Simulation summary

* tetragonal hafnium oxysulfide [P4/nmm]: QSGW least direct gap by QSGW 2.55 eV
* cubic boron arsenide [F-43m]: QSGW least direct gap by QSGW 4.53 eV; vs experimental value: smallest direct gap = 4.12 eV (298 K, ellipsometry)